Simulation summary

orthorhombic C2 Ho1 Mn1 [Amm2, no. 38]
functional: r2SCAN
atomic volume: 12.5 Å³ per atom

tetragonal Bi2 Ni1 U1 [P4/nmm, no. 129]
functional: PBEsol
magnetic moment per atom: 0.00 μ_B/atom

orthorhombic MnGeO3 (manganese metagermanate) [Pmma, no. 51]
functional: r2SCAN+U
magnetic moment per atom: 0.00 μ_B/atom

rhombohedral Rh15 Sm2 [R-3m, no. 166]
functional: PBE
calculated density: 11.22 g/cm3
decomposition energy ΔEd (compound minus competing phases): 50 meV per atom
total density of states (TDOS) at EF: 0.99 per eV per atom

tetragonal Cu2 O5 S2 Sc2 Sr3 [I4/mmm, no. 139]
functional: r2SCAN+rVV10
compression modulus: 104 GPa

CuAl2-type dichromium boride
functional: PBE
formation energy: -0.38 eV atom⁻¹

NaMgBi [P-62m]
functional: HSE06
calculated energy gap: 0.00 eV

tetragonal Co2 F5 Li1 [I4_1/amd, no. 141]
functional: r2SCAN+U
calculated density: 3.51 g/cm3
decomposition energy ΔEd (compound minus competing phases): 84 meV per atom